Calculated properties

Sr3C4Te (C2/m) by r2SCAN+rVV10 -> rigidity modulus 15 GPa, modulus of elasticity 40 GPa